{"compound": "Y3Mg3Rh2Au", "space_group": "P-62m, hexagonal", "method": "r2SCAN", "stiffness matrix element C11 [GPa]": 115, "stiffness matrix element C12 [GPa]": 62.6, "stiffness matrix element C13 [GPa]": 69.0, "stiffness matrix element C33 [GPa]": 114, "stiffness matrix element C44 [GPa]": 37.0}
{"compound": "Pt4Cu3Ga2", "space_group": "C2/m, monoclinic", "method": "r2SCAN", "stiffness matrix element C46 [GPa]": -18.5}
{"compound": "Sc3Pt3CuGe2", "space_group": "P-62m, hexagonal", "method": "r2SCAN", "stiffness matrix element C11 [GPa]": 261, "stiffness matrix element C12 [GPa]": 114, "stiffness matrix element C13 [GPa]": 108, "stiffness matrix element C33 [GPa]": 218, "stiffness matrix element C44 [GPa]": 68.3}
{"compound": "Sr9Bi3N2", "space_group": "P-3m1, trigonal", "method": "r²SCAN+rVV10", "stiffness matrix element C11 [GPa]": 74.7, "stiffness matrix element C12 [GPa]": 19.6, "stiffness matrix element C13 [GPa]": 15.4, "stiffness matrix element C33 [GPa]": 77.4, "stiffness matrix element C44 [GPa]": 22.5, "stiffness matrix element C14 [GPa]": -6.0}